Calculated properties

Task: estimate the r2SCAN on r2SCAN+rVV10 geometries result for a Cl atom (no bond to the surface; accepting 3 H bonds from O) of reacted ZrCl4 (split into Cl3Zr (on O) and Cl (with no bond to the surface)) on Si(111), with one OH on each top Si atom (coverage 0.87 per nm²) (remark: an idealized termination; other products may be lower).
Answer: Bader charge of Cl (ground state) -0.69 e, Bader charge of Cl (with the core hole, counting its charge) 0.06 e and adsorbate's gain of Bader electrons with the core hole (which overstates the charge transfer) 0.21

Q: What does r2SCAN on r2SCAN+rVV10 geometries give for a Cl atom (bonded to Si; one of 3 alike) of intact adsorbed Si2Cl6 on hydroxylated monoclinic ZrO2(-111), with 4.5 bridging OH per nm² (coverage 0.75 per nm²) (remark: partly dissociated, with a bond stretched by over 18%; a bond of the surface opens)?
A: The Bader charge of Cl (ground state) is -0.73 e, the Bader charge of Cl (with the core hole, counting its charge) is 0.02 e, the adsorbate's gain of Bader electrons with the core hole (which overstates the charge transfer) is 0.14 and the range of the initial-state Cl 2p3/2 shifts over the like atoms (highest less lowest) is 0.26 eV.

Q: What does r2SCAN on r2SCAN+rVV10 geometries give for a Cl atom (in Cl5Si2; bonded to Si; one of 4 alike) of reacted Si2Cl6 (split into Cl5FSi2 (with F from the slab, on Hf) and Cl (on Hf)) on non-crystalline HfO2 carrying 6.7 fluorine atoms per nm² of surface (adsorbate coverage of 0.84 per nm²) (remark: one small patch, and a learned potential made the glass; the surface is metastable, as it has a lower form; other products may be lower)?
A: The Bader charge of Cl (ground state) is -0.72 e, the Bader charge of Cl (with the core hole, counting its charge) is 0.02 e, the adsorbate's gain of Bader electrons with the core hole (which overstates the charge transfer) is 0.08 and the range of the initial-state Cl 2p3/2 shifts over the like atoms (highest less lowest) is 0.19 eV.

Task: estimate the r2SCAN on r2SCAN+rVV10 geometries result for a Cl atom (in Cl2HSi; bonded to Si, and to Cu of the surface) of reacted SiHCl3 (split into Cl2HSi (on Cu and O) and Cl (on Cu)) on bare Cu2O(111) (coverage 0.81 per nm²) (remark: another termination may be more stable; the surface is metastable, as it has a lower form; includes a rearrangement of the slab; other products may be lower).
Answer: Bader charge of Cl (ground state) -0.70 e, Bader charge of Cl (with the core hole, counting its charge) -0.05 e and adsorbate's gain of Bader electrons with the core hole (which overstates the charge transfer) 0.27